DFT results

A Hf atom (bonded to 7 O at 1.96 to 2.78 Å; 2.9 Å into the monoclinic HfO2(010) from the electrode's outer plane) in a stack of (010)-oriented monoclinic HfO2 between two (001)-oriented TiN electrodes was studied in LAK ΔSCF on r²SCAN geometries (remark: atoms' shifts narrowly missed their lab check; one small model of the interface; the stack has a lower, rebuilt form; a final state screened by an electron from the metal, up to 1 eV under the poorly screened one; the oxide's binding energies are probably too high), where its Hf 4f core-level shift relative to the free HfF4 molecule (solid BE from EF, molecular BE from E_vac) equals -7.86 eV.